Simulation summary

formula	symmetry	system	theory	remark	energy of formation [eV]
ScCoSn4	Fmmm, No. 69	neutral tin-site vacancy (site 1 of 2), 24-atom cell, from the pure elements	PET-MAD-S 1.6 (machine-learned potential)	-	0.8
Pd2AuZn3	P4/mmm, No. 123	neutral antisite palladium on the gold sublattice, 24-atom cell, from the pure elements	r2SCAN+SOC	doubtful: it includes the strain energy of another functional's geometry	-0.7
WMoS2Te2	P-3m1, No. 164	neutral tellurium self-interstitial, 48-atom cell, from the pure elements	MS1	doubtful: it includes the strain energy of another functional's geometry	2.8
CaZnSi2N4	I-4	neutral Ca vacancy, 40-atom cell, from the pure elements	r2SCAN meta-GGA	-	6.6
PdCu5Zn6	Cmmm, No. 65	neutral copper-site vacancy (site 2 of 3), 36-atom cell, from the pure elements	GGA-PBEsol	-	0.8
coldwellite (Pd3Ag2S)	-	neutral antisite palladium on the sulfur sublattice, 24-atom cell, from the pure elements	BLYP	doubtful: it includes the strain energy of another functional's geometry	1.9
BaIr2GaSn	P4/nmm, No. 129	neutral antisite tin on the iridium sublattice (4-fold site), 30-atom cell, from the pure elements	HSE06 hybrid DFT	doubtful: it includes the strain energy of another functional's geometry	1.3
Hf2Nb2CN3	P2/m, No. 10	neutral carbon-site vacancy, 32-atom cell, from the pure elements	PET-OMAD-S (machine-learned potential)	-	1.2
Sr2Pd4Sn3As	P-4m2, No. 115	neutral tin-site vacancy (4-fold site), 30-atom cell, from the pure elements	r2SCAN meta-GGA	-	0.6
Ti3Mo2Pt	P4/mmm, No. 123	neutral antisite platinum on the molybdenum sublattice, 24-atom cell, from the pure elements	r2SCAN+D3(BJ)-ATM	-	-2.6
BeCdZn2S4	Cm	neutral Be vacancy (site 2 of 2), 32-atom cell, from the pure elements	r2SCAN meta-GGA	-	4.2
HfZrTi2N4	R-3m	neutral Zr-on-Ti antisite, 32-atom cell, from the pure elements	SevenNet-0 (machine-learned potential)	-	0.3
Ca2Rh3NiGa4	P-4m2	neutral Ga-on-Ca antisite, 30-atom cell, from the pure elements	PET-MAD-S 1.6 (machine-learned potential)	-	2.0
CsMg3CdAs3	Pmm2, No. 25	neutral fluorine interstitial, 32-atom cell, from the pure elements	PET-MAD-S 1.6 (machine-learned potential)	-	-3.5
V12Al3Sn	Pmmm, No. 47	neutral aluminum-site vacancy (site 1 of 2), 32-atom cell, from the pure elements	HSE06 hybrid DFT	doubtful: it includes the strain energy of another functional's geometry	3.7
IrAgCu2Al4	P3m1, No. 156	neutral silver-site vacancy, 32-atom cell, from the pure elements	GGA-PBEsol	-	0.5